Calculated properties

Task: estimate the DFT (PBE) result for BaYbPBr (space group R3m) (remark: doubtful).
Answer: direction-averaged hole mass mh (harmonic mean) 0.714 m_0

Task: estimate the TASK result for MgGeTi2O6 (space group R3).
Answer: direction-averaged hole mass mh (harmonic mean) 3.698 m_0

Q: What does DFT (r2SCAN) give for RbNaTiO3 (space group C2/c)?
A: The direction-averaged hole mass mh (harmonic mean) is 2.401 m_0.

Q: What does rSCAN give for half-Heusler HfNiSi?
A: The direction-averaged hole mass mh (harmonic mean) is 0.632 m_0.

Q: What does rev-vdW-DF2 give for ZnCd4HgS6 (space group Pm)?
A: The direction-averaged hole mass mh (harmonic mean) is 0.226 m_0.

Task: estimate the SCAN result for SnBiSbTe4 (space group R3m) (remark: doubtful: the gap is so narrow that the bands may be inverted).
Answer: direction-averaged hole mass mh (harmonic mean) 0.049 m_0

Q: What does PW91 give for BaSrHfTiO6 (space group F-43m) (remark: doubtful)?
A: The direction-averaged hole mass mh (harmonic mean) is 1.209 m_0.

Task: estimate the PBE+D3(BJ) result for CdZnAsPS6 (space group P1).
Answer: direction-averaged hole mass mh (harmonic mean) 0.859 m_0 and CdZnP2S6–CdZnAs2S6 mixing energy (C2 endmembers as reference) 3.503 meV/atom

Q: What does DFT (r2SCAN) give for Ba4SnPbO8 (space group P2/m)?
A: The direction-averaged hole mass mh (harmonic mean) is 1.749 m_0.

Task: estimate the DFT-LDA result for Li4GeS2O2 (space group Cmcm) (remark: doubtful).
Answer: direction-averaged hole mass mh (harmonic mean) 0.952 m_0

Q: What does DFT (PBE) give for SnHfSiO6 (space group P2) (remark: doubtful)?
A: The direction-averaged hole mass mh (harmonic mean) is 3.040 m_0.

Q: What does DFT (PBEsol) give for Ba4TeSe3 (space group Pm-3m)?
A: The direction-averaged hole mass mh (harmonic mean) is 0.388 m_0, the GH is 21.52 GPa, the isotropic Young's modulus in the Voigt–Reuss–Hill (VRH) scheme is 54.18 GPa, the Γ-point frequency of the computational cell's topmost phonon branch is 133.6 cm⁻¹, the BaTe–BaSe mixing energy (Fm-3m endmembers as reference) is 27.81 meV/atom and the isotropic Poisson ratio (VRH) is 0.259.

Q: What does DFT-LDA give for a sheet of 3R-MoSe2 (space group R3m) (3 layers)?
A: The direction-averaged hole mass mh (harmonic mean) is 0.945 m_0.

Q: What does DFT (r2SCAN) give for RbK5F6 (space group C2/m) (remark: doubtful)?
A: The direction-averaged hole mass mh (harmonic mean) is 3.041 m_0.

Q: What does DFT-LDA give for a two-dimensional crystal of 3R-indium monoselenide (1 monolayer)?
A: The direction-averaged hole mass mh (harmonic mean) is 3.947 m_0.

Task: estimate the DFT (PBE) result for In2Ga4Al6As3P9 (space group P1).
Answer: direction-averaged hole mass mh (harmonic mean) 0.246 m_0

Q: What does DFT (PBEsol) give for SiGeCO6 (space group P2) (remark: doubtful)?
A: The direction-averaged hole mass mh (harmonic mean) is 1.591 m_0.

Task: estimate the DFT (PBE) result for Na3AgO2 (space group R-3c) (remark: doubtful).
Answer: direction-averaged hole mass mh (harmonic mean) 2.749 m_0

Q: What does PBE+D3(BJ) give for a two-dimensional crystal of In4TeSe2S (space group Pm) (layer count 2)?
A: The direction-averaged hole mass mh (harmonic mean) is 2.240 m_0.

Task: estimate the rev-vdW-DF2 result for a two-dimensional crystal of β-magnesium chloride (1 monolayer).
Answer: direction-averaged hole mass mh (harmonic mean) 0.955 m_0

Q: What does PBE+D3(BJ) give for a two-dimensional crystal of MgPb3I8 (space group P2/m) (1 monolayer)?
A: The direction-averaged hole mass mh (harmonic mean) is 1.932 m_0.

Q: What does DFT (PBE) give for AgAlSSe (space group Cc)?
A: The direction-averaged hole mass mh (harmonic mean) is 0.496 m_0, the GH is 19.67 GPa, the isotropic Young's modulus in the Voigt–Reuss–Hill (VRH) scheme is 52.94 GPa, the isotropic Poisson ratio (VRH) is 0.346 and the isotropic aggregate VP is 4.372 km/s.

Task: estimate the DFT (PBE) result for Sc2In2AlN5 (space group Imm2).
Answer: direction-averaged hole mass mh (harmonic mean) 0.486 m_0

Task: estimate the DFT (PBEsol) result for CsKSBr3I3 (space group R3m).
Answer: direction-averaged hole mass mh (harmonic mean) 0.833 m_0